Simulation summary

Q: What does rev-vdW-DF2 give for a 2D sheet of orthorhombic tin selenide (Pnma, orthorhombic) (3-layer)?
A: The mean nearest-neighbour (NN) spacing is 2.755 angstrom, the thickness t measured between outermost atomic centres is 14.57 angstrom and the mean spacing of neighbouring layers is 5.822 angstrom.

Q: What does DFT-PBEsol give for the rock-salt aluminum nitride (110) surface (d_slab = 4.3 Å)?
A: The surface energy is 3.69 J m⁻².

Task: estimate the r2SCAN+rVV10 result for Sc2S3 (C2/m).
Answer: calculated band gap 1.18 eV
In experiments on Sc2S3 (Fddd), the band gap is 2.8 eV.

Task: estimate the HSE06@PBE result for the anatase-type tin dioxide (100) surface (I4_1/amd, tetragonal) (d_slab = 4.0 Å).
Answer: electron affinity 5.12 eV
When SnO2 (P42/mnm) is measured, the electron affinity is 4.45 eV.